Simulation summary

compound, symmetry, functional, result
LaSrS₂F, P4/nmm, r²SCAN, average self-force constant of Sr 94 N/m; average self-force constant of La 130 N/m; average self-force constant of S 82 N/m; average self-force constant of F 76 N/m
VZnO₃, Pnma, r2SCAN+U, rms atomic displacement of zinc per Cartesian direction at 0 K 0.044 Å; rms atomic displacement of vanadium per Cartesian direction at 0 K 0.038 Å; rms atomic displacement of oxygen per Cartesian direction at 0 K 0.054 Å